First-principles data

Calculations on As$_{\mathrm{O}}$ (2-fold site) in Ba$_5$Cr$_5$O$_{14}$ [P-3m1, trigonal] (1 in 14) with r2SCAN (remark: not the ground state) yield a net spin magnetization integrated over the cell of 11 μB and a highest spin moment of any atom of 2.512 μB. With r²SCAN+rVV10, we obtain for Y$_{\mathrm{Zr}}$ in ZrS$_3$ (zirconium trisulfide) [P2$_1$/m, monoclinic] (1 in 8) a net spin magnetization integrated over the cell of 0.996 μB and a highest spin moment of any atom of 0.078 μB. Calculations on neutral P$_{\mathrm{i}}$ in As$_5$Ga$_3$In$_4$P$_2$ [R3m, rhombohedral] (42-atom cell) with PBEsol (remark: doubtful: the moment doesn't fit the electron count, so bands are partly filled on this k-mesh) yield a net spin magnetization integrated over the cell of 0.581 μB and a highest spin moment of any atom of 0.097 μB. Calculations on BC$_7$K$_8$ [C222, orthorhombic] (close pair) with r²SCAN+rVV10 yield a net spin magnetization integrated over the cell of 2 μB and a highest spin moment of any atom of 0.297 μB.